First-principles data

## trigonal TiTaWCo9 in P3m1, No. 156, ε_[0001] = -2.4%, uniaxial
r²SCAN results
⟨ε⊥⟩: 0.541 %

## tetragonal Ni3IrGe2Si2 in I4mm, No. 107, ε_[110] = -1%, uniaxial
PBE results
⟨ε⊥⟩: 0.481 %

## Zn2SSe in P3m1, +3% uniaxial strain along [11-20]
PBE results
⟨ε⊥⟩: -0.859 %

## trigonal SnSi5C6 in P3m1, No. 156, ε_[0001] = -1.5%, uniaxial
PBEsol results
⟨ε⊥⟩: 0.191 %

## rhombohedral CdSnPAs in R3m, No. 160, ε_[0001] = -2.4%, uniaxial
PBEsol results
⟨ε⊥⟩: 0.673 %

## trigonal Sn3S2Se4 in P3m1, No. 156, ε_[1-100] = +0.75%, uniaxial
r²SCAN+D3(BJ) results
⟨ε⊥⟩: -0.197 %

## wurtzite AlN, ε_[0001] = -1%, uniaxial
PBEsol results
⟨ε⊥⟩: 0.215 %

## TaAl in P4/mmm, -1% uniaxial strain along [001]
PBEsol results
⟨ε⊥⟩: 0.291 %

## monoclinic NaOH in P2_1/m, No. 11, ε_[100] = -3%, uniaxial
PBE results
⟨ε⊥⟩: 0.862 %

## hexagonal Fe2Se3O9 in P6_3/m, No. 176, ε_[0001] = +3%, uniaxial
r²SCAN results
remark: not the ground state
⟨ε⊥⟩: -0.635 %

## tetragonal NaYBi6 in P4/mmm, No. 123, ε_[001] = +2.25%, uniaxial
PBEsol results
⟨ε⊥⟩: -0.908 %

## Mg2ZrTiS6 in R3, -1% uniaxial strain along [11-20]
PBE results
⟨ε⊥⟩: 0.316 %